rVV10 run on Nb2O5 in P21/m, no. 11 finished: calculated band gap = 2.65 eV; vs expt.: Nb2O5 (amorphous): band gap 3.4 eV
DFT (r2SCAN) run on Cu3GeN in Pm-3m finished: density = 7.429 g/cm³, mean distance to the nearest neighbour = 2.143 Å, lattice constant a = 3.957 Å, mean distance from the Cu site to its 2 nearest neighbours = 1.979 Å